DFT results

compound & space group & theory & formation energy from the elements [eV per atom] \\
\hline
Hg4MgSTe4 & I-4m2, no. 119 & r2SCAN+D3(BJ)-ATM & -0.3 \\